Simulation summary

Formula & Symmetry & Method & Mean atomic volume [Å³/atom] \\
\hline
Ga2TeSe & P2/m & DFT (LDA) & 26.2 \\
Ba2HfS2Se2 & I4/mmm & r²SCAN+rVV10 & 28.5 \\
La2Se3S & Imm2 & DFT-PBEsol & 27.7 \\
MoW3S4Se4 & Pm & HSE06+D3 & 19.1 \\
CsKSr2Bi2 & P4mm & DFT-r2SCAN & 48.5 \\
Al4Ti3O12 & R-3 & DFT-HSE06 & 9.3 \\
CoCu3Al4 & P4/mmm & DFT-PBEsol & 12.5 \\
Nb4W3 & Cm & PET-OMAD-S (machine-learned potential) & 16.7 \\
La6Co2Pd & P-31m & r²SCAN+rVV10 & 31.9 \\
InSn & I41/amd & DFT-r2SCAN & 26.8 \\
Ti3MoCo2Si3 & Amm2 & r²SCAN+rVV10 & 13.4 \\
HgAl2SnO6 & R-3 & SevenNet-l3i5 (machine-learned potential) & 13.1 \\